Simulation summary

r2SCAN+rVV10 gives a Cl atom (in Cl3Ti; bonded to Ti, and to Hf of the surface; one of 2 alike) of the adsorbed product of the step O-H* + TiCl4 → O-TiCl3* + HCl on hydroxylated monoclinic HfO2(-111), with 2.3 terminal OH and 2.3 bridging OH per nm² (coverage 0.76 per nm²) (remark: the product may have lower forms) a bond length Cl-Ti of 2.33 Å, a bond length Cl-Hf (to the surface) of 2.68 Å and a height above the adsorbate-free surface's top heavy atom of 0.8 Å.
r2SCAN+rVV10 gives a Cl atom (in Cl3Ti; bonded to Ti; one of 2 alike) of the adsorbed product of the step O-H* + TiCl4 → O-TiCl3* + HCl on amorphous InGaZnO₄ with 6.9 OH groups/nm² (θ = 0.86 nm⁻²) (remark: one small patch, and a learned potential made the glass; the surface is metastable, as it has a lower form; the product may have lower forms) a bond length Cl-Ti of 2.23 Å and a height above the adsorbate-free surface's top heavy atom of 2.4 Å.
r2SCAN+rVV10 predicts that a Cl atom (in Cl3Ti; bonded to Ti) of the adsorbed product of the step TiCl4 → TiCl3* + Cl* on clean Rh(111) surface (θ = 1.01 nm⁻²) (remark: the product may have lower forms) has a bond length Cl-Ti of 2.22 Å and a height above the adsorbate-free surface's top heavy atom of 3.6 Å.
r2SCAN+rVV10 predicts that a Cl atom (bonded to Ti of the surface; one of 2 alike) of the adsorbed product of the step MoO2Cl* → MoO2* + Cl* (earlier: MoO2Cl2 dissociates at its bond to Cl) on pristine TiN (100) facet (θ = 0.86 nm⁻²) (remark: the product may have lower forms) has a bond length Cl-Ti (to the surface) of 2.30 Å and a height above the adsorbate-free surface's top heavy atom of 2.4 Å.
r2SCAN+rVV10 predicts that a Cl atom (bonded to Ti of the surface) of reacted SiHCl3 (split into Cl2HSi (on Si and Ti) and Cl (on Ti)) on TiSi₂(001) (Strukturbericht C54, clean surface) (θ = 0.64 nm⁻²) (remark: the thin slab distorts; the surface is metastable, as it has a lower form; other products may be lower) has a bond length Cl-Ti (to the surface) of 2.29 Å and a height above the adsorbate-free surface's top heavy atom of 2.4 Å.
r2SCAN+rVV10 gives a Cl atom (in Cl3Ti; bonded to Ti, and to Ti of the surface) of the adsorbed product of the step O-H* + TiCl4 → O-TiCl3* + HCl on hydroxylated anatase TiO2(001), with 4.7 terminal OH per nm² (coverage 0.78 per nm²) (remark: the real surface's full reconstruction is left out; the product may have lower forms) a bond length Cl-Ti of 2.34 Å, a bond length Cl-Ti (to the surface) of 2.67 Å and a height above the adsorbate-free surface's top heavy atom of 1.0 Å.
r2SCAN+rVV10 predicts that a Cl atom (bonded to Ti, and to Mg of the surface; one of 4 alike) of intact adsorbed TiCl4 on bare MgO(100) (coverage 0.71 per nm²) (remark: a bond of the surface opens) has a bond length Cl-Ti of 2.32 Å, a bond length Cl-Mg (to the surface) of 2.65 Å and a height above the adsorbate-free surface's top heavy atom of 2.7 Å.
r2SCAN+rVV10 predicts that a Cl atom (bonded to Ti; one of 2 alike) of intact adsorbed TiCl4 on clean Al(111) surface (θ = 0.91 nm⁻²) has a bond length Cl-Ti of 2.30 Å and a height above the adsorbate-free surface's top heavy atom of 3.0 Å.
r2SCAN+rVV10 gives a Cl atom (in Cl3Ti; bonded to Ti) of reacted TiCl4 (split into Cl3Ti (on O and Ru) and Cl (on Ru)) on Ru(0001)-(2×2) with 0.25 ML of O in hcp sites (θ = 0.99 nm⁻²) (remark: other products may be lower) a bond length Cl-Ti of 2.21 Å and a height above the adsorbate-free surface's top heavy atom of 3.6 Å.